- cubic Sr16HfGe15O48 in Fm-3m, #225: r²SCANh magnetization M 0.00 μB per atom
- monoclinic Hg3SeS2 in C2, #5: r2SCAN magnetization M 0.00 μB per atom
- tetragonal CrIr2Zn in P4/mmm, #123: r2SCAN compression modulus 234 GPa
- orthorhombic Ba3Ti2O7 in Fmm2, #42: HSE06 computed band gap 3.87 eV
- trigonal HoAgSeS in P3m1, #156, (11-20) surface: r²SCAN+rVV10 (remark: 4f levels left out) semilocal IP 5.32 eV, electron affinity (semilocal DFT) 3.10 eV
- monoclinic Mg2Ge2As3P in C2, #5, Te at an interstitial site (Te(i)): the study of a defect (r²SCAN, against HSE06's band edges) mid-gap defect formation energy in the most favourable chemical-potential limit 3.50 eV, formation energy of the interstitial with the Fermi level at midgap, referenced to the pure element 2.62 eV
- rhombohedral MgHfO3 in R-3, #148: a fit to the RPA's screening (on r²SCAN's bands) range-separation parameter of the model dielectric function 1.45 Å⁻¹
- tetragonal YZr2N3 in I4/mmm, #139: PBEsol G-modulus 161 GPa, elastic modulus 392 GPa